PET-OMat-S (machine-learned potential) run on Sn2In4Au3 in P-3m1, P-3m1 order with 67% unlike pairs finished: lowest ω_opt(Γ) (< 0 if imaginary) = 26.65 cm⁻¹
MACE-MPA-0 (machine-learned potential) run on MgBe3O4 in I-42m finished: lowest ω_opt(Γ) (< 0 if imaginary) = 327.6 cm⁻¹
PBEsol run on Al3Ga3As5Sb in P3m1, -1% biaxial strain in the (0001) plane finished: lowest ω_opt(Γ) (< 0 if imaginary) = 35.82 cm⁻¹
PET-OMat-S (machine-learned potential) run on CrHfN2 in P-6 (remark: not the ground state) finished: lowest ω_opt(Γ) (< 0 if imaginary) = 121.7 cm⁻¹
PET-OMat-S (machine-learned potential) run on CoPdSi2 in Pmc21 finished: lowest ω_opt(Γ) (< 0 if imaginary) = 114.1 cm⁻¹
MACE-MPA-0 (machine-learned potential) run on SnCdGe2O7 in C2 finished: lowest ω_opt(Γ) (< 0 if imaginary) = 34.63 cm⁻¹
PBE run on ZnHgS2 in P3m1, +1.6% uniaxial strain along [0001], other dimensions held finished: lowest ω_opt(Γ) (< 0 if imaginary) = 40.90 cm⁻¹
PET-OMat-S (machine-learned potential) run on CuCrAsI in R3m finished: lowest ω_opt(Γ) (< 0 if imaginary) = 44.11 cm⁻¹
PBEsol run on Hf3N4 in I-43d finished: lowest ω_opt(Γ) (< 0 if imaginary) = 56.92 cm⁻¹, average high-frequency dielectric constant = 6.439, zero-frequency electronic refractive index (directional average) = 2.538, optical birefringence (extraordinary minus ordinary) = 0.000
PBEsol run on SnCdBaH2 in P3m1 (remark: doubtful: differences from other cells or methods may come from unequal k-meshes, smearings or other settings) finished: lowest ω_opt(Γ) (< 0 if imaginary) = 85.73 cm⁻¹
LDA run on Sb2Se2Te, sheet finished: lowest ω_opt(Γ) (< 0 if imaginary) = 56.10 cm⁻¹
PBEsol run on Zn2SSe in P-4m2, -2.4% biaxial strain in the (001) plane finished: lowest ω_opt(Γ) (< 0 if imaginary) = 76.25 cm⁻¹, average high-frequency dielectric constant = 6.720
MACE-MPA-0 (machine-learned potential) run on In2AuNi3 in P-3m1 finished: lowest ω_opt(Γ) (< 0 if imaginary) = 79.45 cm⁻¹
PBEsol run on hcp Ni in P63/mmc finished: lowest ω_opt(Γ) (< 0 if imaginary) = 142.2 cm⁻¹
PBEsol run on sphalerite ZnSe, -0.75% biaxial strain in the (110) plane finished: lowest ω_opt(Γ) (< 0 if imaginary) = 212.0 cm⁻¹
PBE run on sulvanite-type NbCu3S4 finished: lowest ω_opt(Γ) (< 0 if imaginary) = 85.20 cm⁻¹, average high-frequency dielectric constant = 6.354, zero-frequency electronic refractive index (directional average) = 2.521, optical birefringence (extraordinary minus ordinary) = 0.000